* InAlN2 (space group Pmn21), neutral V_In center (site 2 of 2), 32-atom cell, from the pure elements: HSE06 hybrid DFT E_f 6.33 eV
* Ba2SbAs3P2 (space group P1): HSE06 hybrid DFT mixing enthalpy with respect to C2/m BaAs2P and C2/m BaSb2P 10.84 meV/atom
* Cd3Hg2ZnTe6 (space group P1), neutral F_i center, 36-atom cell: optB88-vdW computed width of the largest electronic gap close to EF 0.375 eV, computed energy separation between the highest filled and lowest empty states 0.000 eV
* PbO (space group Pnma), sheet, 4 layers: r²SCAN+rVV10 electron affinity χ 2.64 eV
* TaPd3 (space group P21/m), Cu_Pd center (site 4 of 4), 1 in 24: HSE06 hybrid DFT (remark: doubtful: it includes the strain energy of another functional's geometry) energy of substitution 0.93 eV
* NiGeO3 (space group R-3): DFT (PBEsol) (remark: without LO-TO splitting) highest optical phonon frequency at Γ 648 cm^-1
* Bi2Si3S9 (space group P63/m): DSH computed E_gap 3.10 eV
* LaO2 (space group Amm2): r2SCAN meta-GGA unit-cell parameter a 4.305 angstrom, unit cell dimension b 3.748 angstrom, c 11.53 angstrom, density 6.104 g/cm³, avg. NN distance rNN 2.081 angstrom, closest atom–atom distance 1.494 angstrom
* Pd12CuSb3 (space group P4/mmm), neutral Sb_Pd center (site 4 of 5), 32-atom cell, from the pure elements: r²SCAN+SOC (remark: doubtful: it includes the strain energy of another functional's geometry) E_f 0.02 eV
* C40 TiSi2 (space group P6222), (0001) surface, 8.7 Å film: DFT-LDA surface energy γ 2.10 J/m²
* Pt4Au5 (space group I4/mmm): HSE06 hybrid DFT computed E_gap 0.00 eV
* Zr4IrGa (space group I422), (100) surface, 16.5 Å film: r²SCAN-L electronic DOS in a window of about ±0.2 eV centered on the Fermi energy 1.024 states/eV per atom
* Ba5TaN4F2 (space group Cm), P_N center (4-fold site), 1 in 12: vdW-DF2 (remark: doubtful: it includes the strain energy of another functional's geometry) energy of substitution 0.51 eV
* HfTi2O(100) slab (space group Cmmm), 9.2 Å film: SCAN+rVV10 computed E_gap 0.00 eV
* In5GaP3As3 (space group Pm), neutral Ga_In center (site 5 of 5), 24-atom cell, from the pure elements: optB88-vdW (remark: doubtful: it includes the strain energy of another functional's geometry) E_f -0.23 eV
* Nb3CN2 (space group R32): HSE12 electronic DOS in a window of about ±0.4 eV centered on the Fermi energy 0.272 states/eV per atom
* Pb3SSe2 (space group C2/m): DFT (PBEsol) G_Hill 31.02 GPa, aggregate Young's modulus Y (VRH) 78.49 GPa, polycrystalline Poisson's ratio ν (Hill average) 0.265, polycrystalline longitudinal sound velocity 3.446 km s⁻¹, S-wave velocity of the polycrystalline material 1.948 km s⁻¹, elastic Debye temperature θD 213.8 K
* thoreaulite (Ta2SnO6), Fe_Ta center, 1 in 8: RS-DDH (remark: doubtful) computed width of the largest electronic gap close to EF 0.550 eV
* CoVO4(100) slab (space group C2/m), 5.5 Å film: HSE06 hybrid DFT ionization energy 9.23 eV
* fluorite-type PtSn2 (space group Fm-3m), Ta_Pt center, 1 in 8: r2SCAN meta-GGA (remark: doubtful) energy of substitution 2.82 eV
* ScSn2Ge (space group Cmcm): LAK (remark: doubtful: it includes the strain energy of another functional's geometry) enthalpy of formation -0.07 eV/atom
* Ca2TeF2 (space group I4/mmm), Na_Ca center, 1 in 10: r2SCAN meta-GGA computed width of the largest electronic gap close to EF 2.048 eV, computed energy separation between the highest filled and lowest empty states 0.000 eV
* BePbZn6S8 (space group Cm), neutral S vacancy (site 2 of 8), 32-atom cell, from the pure elements: HSE06 hybrid DFT E_f 3.65 eV
* Pd3Ge (space group I4/mcm), Cu_Pd center (13-fold site), 1 in 24: DFT (PBEsol) electronic DOS in a window of about ±0.4 eV centered on the Fermi energy 0.289 states/eV per atom
* Ca2Pb3As3O12Cl (space group P63/m): DFT (PBEsol) elastic constant C44 28.45 GPa, polycrystalline Poisson's ratio ν (Hill average) 0.303, polycrystalline longitudinal sound velocity 4.149 km s⁻¹, S-wave velocity of the polycrystalline material 2.204 km s⁻¹, elastic Debye temperature θD 296.1 K
* AgHg2InTe4 (space group I-42m): DFT-LDA computed energy separation between the highest filled and lowest empty states 0.000 eV
* Ir3Rh2 (space group I4/mmm): vdW-DF electronic DOS in a window of about ±0.2 eV centered on the Fermi energy 1.096 states/eV per atom
* SrMg2Ir2 (space group I4/mmm), (100) surface, 13.1 Å film: DFT (PBEsol) surface energy γ 1.30 J/m²
* RuPdP (space group F-43m): MACE-MPA-0 (machine-learned potential) polycrystalline longitudinal sound velocity 5.704 km s⁻¹, S-wave velocity of the polycrystalline material 2.689 km s⁻¹, elastic Debye temperature θD 368.3 K
* Fr2ScInCl6(110) slab (space group Fm-3m), 15.4 Å film: DFT (PBEsol) computed E_gap 2.59 eV
* BaIrNiSi2 (space group I-4m2), Mn_Ir center, 1 in 5: HISS electronic DOS in a window of about ±0.4 eV centered on the Fermi energy 0.277 states/eV per atom
* Cr3Si-type V3Ni: r²SCAN+SOC electronic DOS in a window of about ±0.4 eV centered on the Fermi energy 1.279 states/eV per atom